DFT results

r²SCAN gives C₂STe₃Y₆ in No. 12 an Y 4d projected DOS at the Fermi level (states/eV per Y atom) of 0.57, a C 2p projected DOS at the Fermi level (states/eV per C atom) of 0.083, a Te 5s projected DOS at the Fermi level (states/eV per Te atom) of 0.005, a Te 5p projected DOS at the Fermi level (states/eV per Te atom) of 0.079 and a S 3p projected DOS at the Fermi level (states/eV per S atom) of 0.033.
r²SCAN gives GePt₈Sr₃ in No. 160 a Sr 4d projected DOS at the Fermi level (states/eV per Sr atom) of 0.27, a Pt 5d projected DOS at the Fermi level (states/eV per Pt atom) of 0.47, a Ge 4s projected DOS at the Fermi level (states/eV per Ge atom) of 0.024 and a Ge 4p projected DOS at the Fermi level (states/eV per Ge atom) of 0.88.
r²SCAN predicts that Au₆Cu₆Sc in No. 71 has a Sc 3d projected DOS at the Fermi level (states/eV per Sc atom) of 0.82, a Cu 3d projected DOS at the Fermi level (states/eV per Cu atom) of 0.12 and an Au 5d projected DOS at the Fermi level (states/eV per Au atom) of 0.082.
r2SCAN+rVV10 gives MoS₃TeW in No. 156 a W 5d projected DOS at the Fermi level (states/eV per W atom) of 0.006, a Mo 4d projected DOS at the Fermi level (states/eV per Mo atom) of 0.12, a Te 5s projected DOS at the Fermi level (states/eV per Te atom) of 0.00, a Te 5p projected DOS at the Fermi level (states/eV per Te atom) of 0.19 and a S 3p projected DOS at the Fermi level (states/eV per S atom) of 0.004.